Computed values

[vdW-DF2] Ba3Sr3Ge2O2 (R-3m): V/N = 31 Å³ per atom
[r2SCAN meta-GGA] titanium vanadium molybdenum nitride TiVMo₂N₄ (P3m1), manganese on the vanadium site, on 1 of 4 sublattice sites (remark: doubtful: the cells may differ in a second way, such as a distortion that only some of them made, so their differences needn't come from the stated change): density of electronic states g(E) within roughly 0.4 eV on either side of the Fermi level = 0.449 states/eV per atom
[r2SCAN meta-GGA] hafnium molybdenum arsenide HfMoAs (P31m), gallium on the arsenic site (9-fold site), on 1 of 9 sublattice sites: substitution energy = 1.3 eV
[DFT (PBEsol)] strontium copper arsenide Sr₂Cu₆As₅ (I4/mmm), (101) slab, slab thickness = 8.2 Å (remark: doubtful: the cells may differ in a second way, such as a distortion that only some of them made, so their differences needn't come from the stated change): density of electronic states g(E) within roughly 0.2 eV on either side of the Fermi level = 0.383 states/eV per atom